DFT results

gas-phase dissociation ZrCpH2⁺ → ZrH2⁺ + Cp | ωB97M-V//ωB97X-D3(BJ) (remark: not checked against measurements) | energy of dissociation at 0 K: 5.28 eV
gas-phase dissociation MoCl3(NMe2)⁻ → MoCl3⁻ + NMe2 | ωB97M-V//ωB97X-D3(BJ) (remark: not checked against measurements) | energy of dissociation at 0 K: 2.51 eV
gas-phase fragmentation of HNSi⁺ to H⁺ and neutral SiN, parent molecule: iminosilylene | ωB97M-V//ωB97X-D3(BJ) (remark: not checked against measurements) | energy of dissociation at 0 K: 8.89 eV
the gas-phase dissociation PtO(OH)⁻ → PtO⁻ + OH | ωB97M-V//ωB97X-D3(BJ) (remark: not checked against measurements) | energy of dissociation at 0 K: 4.14 eV
breakup of the free negative ion TaFCl3⁻ into TaCl3 and F⁻ fragments | ωB97M-V//ωB97X-D3(BJ) (remark: not checked against measurements; spin-contaminated; a ground state's spin is unsure) | energy of dissociation at 0 K: 4.45 eV
fragmentation of gaseous SiS2⁺ to SiS⁺ and a neutral S atom | ωB97M-V//ωB97X-D3(BJ) (remark: not checked against measurements) | energy of dissociation at 0 K: 3.33 eV
Cl atom loss from gas-phase SnCl2(OH)⁻ to give SnCl(OH)⁻ | ωB97M-V//ωB97X-D3(BJ) (remark: not checked against measurements) | energy of dissociation at 0 K: 4.54 eV
the gas-phase dissociation Ru(CO)(CNMe)⁻ → Ru(CO) + CNMe⁻ (as loosely held pieces), CNMe: methyl isocyanide | ωB97M-V//ωB97X-D3(BJ) (remark: not checked against measurements; unsure, as CCSD(T) disagrees) | energy of dissociation at 0 K: 2.51 eV
gas-phase dissociation styrene⁺ → Ph⁺ + C2H3 | ωB97M-V//ωB97X-D3(BJ) (remark: not checked against measurements) | energy of dissociation at 0 K: 4.77 eV
I atom loss from gas-phase BI2⁻ to give BI⁻ | ωB97M-V//ωB97X-D3(BJ) (remark: not checked against measurements) | energy of dissociation at 0 K: 3.40 eV
MoBr(CO)⁺ formation via neutral loss of CO from MoBr(CO)2⁺ in the gas phase | ωB97M-V//ωB97X-D3(BJ) (remark: not checked against measurements; a ground state's spin is unsure) | energy of dissociation at 0 K: 1.30 eV
the gas-phase dissociation Sb(OEt)3⁻ → Sb(OEt)2 + OEt⁻ | ωB97M-V//ωB97X-D3(BJ) (remark: not checked against measurements) | energy of dissociation at 0 K: 1.93 eV
reaction TiF3(NH3)⁺(g) → TiF3(g) + NH3⁺(g) | ωB97M-V//ωB97X-D3(BJ) (remark: not checked against measurements) | energy of dissociation at 0 K: 3.83 eV
breakup of the free negative ion PbH2⁻ into PbH and H⁻ fragments | ωB97M-V//ωB97X-D3(BJ) (remark: not checked against measurements) | energy of dissociation at 0 K: 2.39 eV
the gas-phase dissociation TiF3(NH2)⁺ → TiF2(NH2)⁺ + F | ωB97M-V//ωB97X-D3(BJ) (remark: not checked against measurements) | energy of dissociation at 0 K: 3.72 eV
gas-phase dissociation CrMe⁻ → Cr⁻ + CH3 | ωB97M-V//ωB97X-D3(BJ) (remark: not checked against measurements) | energy of dissociation at 0 K: 1.94 eV